Simulation summary

* clean GaAs(001)-c(4×4)α, reaction Sb(CH3)3(g) → Sb(CH3)2* + CH3* (dissociative adsorption; Sb(CH3)2 goes to the Ga atom and CH3 to the As atom) at the two atoms of one dimer (bare Ga and bare As), the dimer is the middle one of its block, 1.28 nm² cell: r2SCAN+rVV10 Sb–Ga distance for the bond formed in the reaction, in the product 2.62 Å, C–As distance for the bond formed in the reaction, in the product 1.96 Å